Computed values

According to r2SCAN+rVV10, the reaction HF(g) → HF(surface, split or whole) on initially bare anatase TiO2(101), after adsorbing 5.2 HF per nm² (1.16 nm² cell) (remark: not checked against measurements) has an integral reaction energy at this coverage, averaged from zero coverage of -1.40 eV and a mean reaction energy between 3.4 nm⁻² and this coverage of -1.45 eV.
According to PBE0-D3(BJ), the gas-phase reaction GeCl2(NH2)2 → GeCl(NH2)2 + Cl has a bond dissociation enthalpy at 298 K of 395.2 kJ/mol and a reaction entropy change at 298 K, 1 bar of 146 J/(mol K).
At the r2SCAN level, a Ca substitutional on W in monoclinic tungsten trioxide in P21/c (remark: this charge state isn't settled) shows a Bader charge of the Ca atom in charge state -2 of 1.64 e and a Bader charge of the Ca atom in charge state -4 of 1.61 e.
According to rev-vdW-DF2, the reaction Ru(cymene)* → Ru* + cymene* on Ru(10-11) (cymene: p-cymene) (remark: this method puts whole depositions too far uphill) has a ΔE of reaction with adsorbates at infinite separation of -0.30 eV.
At the ωB97M-V/SMD//B3LYP-D4 with no outer waters level, the aqueous conversion of [TiO(C2H4NO2)(OH)3(H2O)]²⁻ (distorted octahedral, singlet, ligand bound by 1 amine N) to [TiO(C2H4NO2)(OH)3]²⁻ (trigonal bipyramidal, singlet, ligand bound by 1 amine N) (balanced by liquid water; ligand, in any protonation state: glycinate) (remark: not checked against measurements) shows a change in standard Gibbs free energy at 25 °C of -10.5 kJ/mol.
According to LAK ΔSCF on r2SCAN geometries, an O atom (neighbours Ga at 1.82 Å (which has 3 O), Zn at 1.97 Å (4 O), In at 2.26 Å (6 O); 1.74 Å from the defect) at an O vacancy (charge 0; the missing O was bonded to 1 In, 1 Ga and 1 Zn; nearest metals Ga at 1.4 Å, Zn at 2.0 Å, In at 2.0 Å, In at 3.3 Å and Zn at 3.4 Å) in amorphous In-Ga-Zn-O (In:Ga:Zn = 2:3:1) (remark: not checked against measurements; a learned potential made the glass) has an E_B(O 1s) − ⟨E_B(O 1s, defect-free film)⟩ of -0.65 eV.
At the RPBE//rev-vdW-DF2 level, the conversion of cyclo[C(CH3)(SiH)CHCHCHCH]* to cyclo[C(CH3)(Si)CHCHCHCH]* + H* over PtSi(011) (Si-terminated, axes chosen so that b < a < c) (remark: not checked against measurements) shows a ΔE of reaction with adsorbates at infinite separation of -0.49 eV.
At the ωB97M-V//ωB97X-D3(BJ) level, the gas-phase dissociation GaMe2(NMe2)⁺ → GaMe(NMe2)⁺ + CH3 (remark: not checked against measurements) shows a dissociation energy at 0 K of 1.96 eV.
According to r2SCAN+rVV10, polar orthorhombic (Pca21) ZrO2 with Sn on 12.5% of the cation sites (stress-free, one quasi-random Zr28Sn4O64 cell, single domain, axis 1 the long one and 3 along the polarization as counted from fluorite) has a clamped-ion piezoelectric coefficient e33 of 0.61 C/m2, an internal-strain contribution to the piezoelectric constant e33 of -3.22 C/m2 and a clamped-ion elastic modulus C33 of 424 GPa.
According to r2SCAN+rVV10, wurtzite-structure AlN with 16.7% of its cation sites occupied by Lu ((0001) film, +2% biaxial strain, Al40Lu8N48 SQS cell, homogeneous polarization switching via the h-BN-like structure) (remark: not checked against measurements) has an energy barrier for polarization reversal of 250.1 meV per formula unit, an energy of the switched state referenced to the as-built state, dopants staying on the same sites of 1.8 meV per formula unit and a spontaneous polarization P_s (half the switched charge along c) of 111.0 μC cm⁻².
According to r2SCAN on r2SCAN+rVV10 geometries, an N atom (bonded to 2 H and C, and to Hf of the surface; donating 2 H bonds to F) of intact adsorbed aniline on fluorinated monoclinic HfO2(-111), with 18.3 F per nm² (coverage 0.76 per nm²) (remark: the surface is metastable, as it has a lower form; a bond of the surface opens) has an initial-state Bader charge of N (no core hole) of -1.34 e, a Bader charge on N in the core-hole state, including the charge of the hole of -1.31 e and a Bader electrons gained by the adsorbate upon core-hole creation (overestimates the charge transfer) of 0.18.
According to a collision-limit estimate on CCSD(T)//PBE0-D3(BJ), the gas-phase reaction WCl5(NMe3) → WCl5 + NMe3 (remark: not checked against measurements; spin-orbit coupling is treated only roughly) has a log10 of the upper-bound first-order rate constant (s⁻¹) in the high-pressure limit at 200 °C of 6.7, a log10 of the upper-bound first-order rate constant (s⁻¹) in the high-pressure limit at 300 °C of 8.7 and a log10 of the upper-bound first-order rate constant (s⁻¹) in the high-pressure limit at 400 °C of 10.1.
At the RPBE level, [1-100](22-41) STGB of hcp Re (remark: the same calculation in r2SCAN missed its lab check; a lower structure may exist) shows an interfacial energy of the grain boundary of 1.583 J/m^2.
At the B2GP-PLYP-D3(BJ)//ωB97X-D3(BJ) level, gaseous Hf(SH) (name: (sulfanyl)hafnium) (remark: not checked against measurements) shows a vertical electron detachment energy of the rearranged anion of 1.83 eV.
At the harmonic transition-state theory on r2SCAN+rVV10//rev-vdW-DF2 level, the reaction TaCl* → Ta* + Cl* on N-terminated ε-TaN(10-11) (remark: the same calculation in rev-vdW-DF2 missed its lab check on barriers) shows a base-10 logarithm of the forward reaction rate constant in s⁻¹ at 200 °C of 3.9, a base-10 logarithm of the forward reaction rate constant in s⁻¹ at 300 °C of 5.3, a base-10 logarithm of the forward reaction rate constant in s⁻¹ at 400 °C of 6.4 and a log10 of the backward rate constant in site⁻¹ s⁻¹ at 300 °C and unit coverages of 10.5.
At the r2SCAN+rVV10 level, the reaction Al* + 3 F* + 2 HNMe2(g) → Al vacancy + AlF(NMe2)2(g) + 2 HF(g) at a top Al atom (originally bonded to 2 O and 2 F) on F-covered amorphous Al2O3 (7.2 F atoms/nm²) (1.11 nm² slab cell) (remark: this method missed its lab check on which materials etch; one patch of a glass that a learned potential made; the surface is metastable, as it has a lower form) shows an overall reaction energy per removed atom of 5.33 eV.
According to r2SCAN+rVV10//rev-vdW-DF2, the reaction RhH(CO)3* → RhH(CO)2* + CO* on Rh(111) (remark: the same calculation in rev-vdW-DF2 missed its lab check; the slab's lower magnetic state isn't used) has a forward activation barrier from the adsorbed reactant of 0.23 eV.
According to transition-state theory on rev-vdW-DF2//r2SCAN+rVV10, the reaction Mo(NtBu)2(NMe2)2 → Mo(NtBu)2(NMe2)* + NMe2* (Mo(NtBu)2(NMe2)2 = bis(tert-butylimido)bis(dimethylamido)molybdenum) at a full inhibitor layer of 3-hexyne (bound by hexyne → C6H9* + ½ H2; 3.3 per nm²), less one molecule per cell, on clean (110) facet of Mo (cell footprint 1.54 nm², gas pressure set to 10 Pa) (remark: not checked against measurements; a product has no bond to the surface, and might desorb; from a constrained structure, not a true saddle; with estimated vibrations) has a log10 of the net rate per site in s⁻¹ at 150 °C, ignoring competing reactions of -33.2, a log10 of the net rate per site in s⁻¹ at 250 °C, ignoring competing reactions of -28.3 and a log10 of the net rate per site in s⁻¹ at 350 °C, ignoring competing reactions of -24.9.
According to transition-state theory on rev-vdW-DF2//r2SCAN+rVV10, the reaction ZrCl4 → ZrCl3* + Cl* at a full inhibitor layer of butanethiol (bound by BuSH → C4H9* + S* + ½ H2; 2.7 per nm²), less one molecule per cell, on bare W(110) (1.48 nm² cell, gas at 10 Pa) (remark: not checked against measurements; no saddle was found; the product can fall back, so it assumes a further step that takes 1 s; the products lie above the transition state; with estimated vibrations) has a log10 of the net rate per site in s⁻¹ at 150 °C, ignoring competing reactions of -2.1, a log10 of the net rate per site in s⁻¹ at 250 °C, ignoring competing reactions of -1.7 and a log10 of the net rate per site in s⁻¹ at 350 °C, ignoring competing reactions of -1.4.
According to r2SCAN+rVV10, Mg/Si co-substituted wurtzite AlN with cation-site fractions of 16.7% Mg and 16.7% Si (σ = 0, Al32Mg8Si8N48 SQS (one configuration), homogeneous P reversal, wurtzite → h-BN-like → inverted wurtzite) has a volume per cation site at the transition state of 19.66 Å³, a transition-state c/a ratio of 1.278 and a calculated band-gap energy (at the transition state) of 3.4 eV.
At the harmonic transition-state theory on optB88-vdW//rev-vdW-DF2 level, the surface reaction SiI3OH(a) → SiI2OH(a) + I(a) on the Si termination of hexagonal MoSi2(10-11) (remark: the same calculation in rev-vdW-DF2 missed its lab check on barriers) shows a base-10 logarithm of the forward reaction rate constant in s⁻¹ at 200 °C of 5.1, a base-10 logarithm of the forward reaction rate constant in s⁻¹ at 300 °C of 6.4, a base-10 logarithm of the forward reaction rate constant in s⁻¹ at 400 °C of 7.3 and a log10 γ at 300 °C, γ = reaction probability per gas-surface collision of -4.1.
According to RPBE//rev-vdW-DF2, the reaction cyclo[CH(O)CHCH2CH2CHCH]* + O* → cyclo[CH(O)CHCH2CHCHCH]* + OH* on Ir(111) (remark: a lower path, on which other bonds change too, may exist) has an E_a relative to separately adsorbed reactants of 1.22 eV.
According to r2SCAN+rVV10 with HSE06 band edges, a Si substitutional on Se in cadmoselite (cadmium selenide) (remark: spin-orbit coupling matters here, and is left out; a charge may not be stable) has a trap level E_t − E_v (+3/+2) of 0.28 eV and a trap depth E_c − E_t (+3/+2) of 1.31 eV.
At the r2SCAN+rVV10 level, a slab model of the tetragonal Hf0.5Zr0.5O2 (100) surface (P42/nmc, free-standing, 16 cation layers) (indices based on a 3.6 × 3.6 × 5.2 Å unit cell, layered Hf/Zr ordering, bare surfaces) (remark: not checked against measurements) shows an avg. bond length (cation layer no. 1 from the surface, top/bottom avg.) of 2.108 Å, an avg. bond length (cation layer no. 2 from the surface, top/bottom avg.) of 2.138 Å, an avg. bond length (cation layer no. 3 from the surface, top/bottom avg.) of 2.109 Å, an avg. bond length (cation layer no. 4 from the surface, top/bottom avg.) of 2.144 Å, an avg. bond length (cation layer no. 5 from the surface, top/bottom avg.) of 2.131 Å and an avg. bond length (cation layer no. 6 from the surface, top/bottom avg.) of 2.150 Å.
At the PBEsol on HSE06 geometries level, O on N's site next to a vacancy of Al in wurtzite AlN in P63mc (charge +1, spin 3/2, about Cs symmetry, nucleus: N with 3 Al at 1.88 to 1.90 Å, with the most spin, mean of 3 alike) (remark: a state with opposed spins is lower; the ground state is unsure) shows an isotropic hyperfine parameter A_iso of ¹⁴N of 6.44 MHz, a ¹⁴N dipolar HFCC A_dip (A∥ = A_iso + 2A_dip) of 11.0 MHz, a C_Q(¹⁴N) of 4.96 MHz and a net unpaired spin inside the atomic Voronoi polyhedron of 0.752 electrons.
According to PBEsol, trigonal Pd2Al3 in P-3m1 (D513 structure, in tension along [0001], other stresses relaxed) (remark: not checked against measurements) has an engineering tensile strain at peak stress of 17.5 %.
At the r2SCAN+rVV10 level, the reaction O-H* + Hf(NMe2)4 → O-Hf(NMe2)3* + HNMe2 (Hf(NMe2)4 = tetrakis(dimethylamido)hafnium) at a full inhibitor layer of aniline (bound by aniline + OH* → C6H6N* + H2O; 3.6 per nm²) on wurtzite CoO(0001) with 5.7 bridging OH per nm² (a model of cobalt's native oxide) (1.40 nm² cell) (remark: not checked against measurements; a product has no bond to the surface, and might desorb; a surface atom is drawn up, over an unknown barrier) shows a reaction energy before product desorption, relative to the separated reactants of -0.58 eV and an energy of the separated products relative to the separated reactants of -0.09 eV.
According to r2SCAN, wurtzite-structure GaN with 41.7% of its cation sites occupied by Sc ((0001) film, 0% epitaxial strain, one Ga28Sc20N48 SQS supercell) (remark: not checked against measurements) has a static k value perpendicular to the c-axis at fixed strain of 10.94 and a static dielectric constant parallel to c at constant strain, ε_∥^S of 13.78.
At the r2SCAN level, an O atom (bonded to 1 In and 3 Zn; 2.75 Å from the defect) at an O vacancy holding two H (charge 0; as two H on metals; the missing O was bonded to 2 In and 2 Zn; nearest metals Zn at 1.9 Å, In at 2.1 Å, In at 2.2 Å, Zn at 3.0 Å and Zn at 3.3 Å) in amorphous In-Zn-O with In:Zn = 1:2 (remark: not checked against measurements; a learned potential made the glass; with the core hole its sign may differ) shows an initial-state contribution to the O 1s binding energy shift from the average over O atoms in the defect-free film of 0.28 eV and a ΔE_B(O 1s, initial state) with respect to the same site in the defect-free cell of 0.20 eV.
According to HSE06 on r2SCAN geometries, a Ga atom (bonded to 4 O at 1.82 to 1.91 Å) in amorphous In-Ga-Zn-O (In:Ga:Zn = 5:1:3) (non-defective cell, melt-quench realization 4) (remark: such values missed their lab check; a learned potential made the glass) has a ⁷¹Ga quadrupole coupling constant (C_Q) of 14.9 MHz.
At the r2SCAN level, an O atom (bonded to 3 In and 1 Zn at 2.07 to 2.35 Å) in amorphous In-Ga-Zn-O (In:Ga:Zn = 2:1:1) (non-defective cell, melt-quench realization 5) (remark: such values missed their lab check; a learned potential made the glass) shows a ¹⁷O quadrupolar coupling constant C_Q of -2.80 MHz and an EFG asymmetry parameter η of 0.34.
At the r2SCAN-D4//ωB97X-D3(BJ) level, Br atom loss from gaseous RuOBr3 to form RuOBr2 (remark: not checked against measurements; a ground state's spin is unsure) shows an energy required to break the bond at T = 0 K of 2.31 eV.